r²SCAN linear response predicts that PbBiCu4FeS6 in Pmc2_1 has a linear-response magnon bandwidth W of 83 meV, a θ_CW (linear response) of -676 K and a linear-response magnon speed of 46.7 km s⁻¹.
r²SCAN linear response gives K2Fe4O7 in P-31m a linear-response magnon bandwidth W of 171 meV, a θ_CW (linear response) of -1220 K and a linear-response magnon speed of 39.5 km s⁻¹.
r²SCAN linear response predicts that T-lanthanum cuprate in I4/mmm has a linear-response magnon bandwidth W of 520 meV, a θ_CW (linear response) of -219 K and a linear-response magnon speed of 170.6 km s⁻¹.
r²SCAN linear response predicts that dicalcium cuprate (Ca2CuO3) in Immm has a linear-response magnon bandwidth W of 486 meV, a θ_CW (linear response) of -376 K, a linear-response magnon speed of 276.3 km s⁻¹ and a Néel temperature in the mean-field approximation (linear response) of 490 K.
r²SCAN linear response predicts that RbFeZnAs2 in I-4m2 has a linear-response magnon bandwidth W of 181 meV, a θ_CW (linear response) of -1071 K and a linear-response magnon speed of 77.9 km s⁻¹.
r²SCAN linear response gives K2RhF4 in I4/mmm a linear-response magnon bandwidth W of 148 meV, a θ_CW (linear response) of -184 K and a linear-response magnon speed of 43.9 km s⁻¹.
r²SCAN linear response gives NaThCoH6 in F-43m a linear-response magnon bandwidth W of 84 meV.
r²SCAN linear response predicts that BaFe4O7 in P6_3/m has a linear-response magnon bandwidth W of 178 meV, a θ_CW (linear response) of -1275 K and a linear-response magnon speed of 41.5 km s⁻¹.